Within r2SCAN+rVV10, one triplet O2 molecule in a-SnO2 (lowest-energy interstitial site of one cell, centre 2.3 Å from the nearest pristine host atom, shortest nonbonded contact O···O 2.39 Å, static configuration) (remark: a learned potential made the glass; the search can miss sites where the gas takes an electron or reacts) is found to have a net charge of the molecule from Bader analysis of -0.10 e, an on-molecule spin as a fraction of the free-molecule spin (S/S_free) of 0.95, an intramolecular bond length of 1.228 angstrom, a maximum atomic displacement of the glass of 0.46 angstrom and a glass-network distortion energy ΔE_dist of 0.23 eV.